compound & space group & system & method & result \\
\hline
Li3CuCl4 & R3m & - & PET-OMat-S (machine-learned potential) & lowest optical phonon at the zone centre (negative if imaginary) 35.75 cm⁻¹ \\
GaInSSe & R3m, no. 160 & - & PET-OMat-S (machine-learned potential) & lowest optical phonon at the zone centre (negative if imaginary) 53.70 cm⁻¹ \\
Nb$_{2}$Ni & I4/mcm, no. 140 & - & PBEsol & lowest optical phonon at the zone centre (negative if imaginary) 93.34 cm⁻¹ \\
ScGaAlN$_{3}$ & P3m1, no. 156 & +0.5% uniaxial strain along [1-100] & r²SCAN & lowest optical phonon at the zone centre (negative if imaginary) 135.4 cm⁻¹; mean lattice thermal conductivity at 300 K 10.35 W/(m K); lattice thermal conductivity across the c axis at 300 K 11.37 W/(m K); lattice thermal conductivity along the c axis at 300 K 8.306 W/(m K); mean lattice thermal conductivity at 300 K with a single isotope of each element 10.38 W/(m K) \\